Simulation summary

[r²SCAN+rVV10] Bi4OTe3IF3 [Cm]: D_calc = 7.68 g/cm3, energy relative to competing phases = 134 meV atom⁻¹, cohesive energy of the solid = 3.17 eV atom⁻¹
[r²SCAN] Ga2CoPr [Cmmm]: D_calc = 7.27 g/cm3, energy relative to competing phases = 97 meV atom⁻¹, density of states at the Fermi level = 0.56 per eV per atom